{"formula": "an O vacancy with added NH near the interface of SiO2 on Si(001) (model 2)", "case": "5.2 Å into the amorphous SiO2 from interface 1", "xc": "r²SCAN", "remark": "one site in one model; not checked against measurements", "NH-radical binding energy (bound if >0), q = 0 before and after binding [eV]": 6.85, "Eb (positive = bound) vs. free NH radical, EF = E_VBM of Si [eV]": 6.85, "passivation energy relative to a free NH radical (positive for binding), mid-gap Fermi level in Si [eV]": 6.85, "binding energy (positive if bound) relative to a free NH radical, Fermi level at the CBM of Si [eV]": 6.85}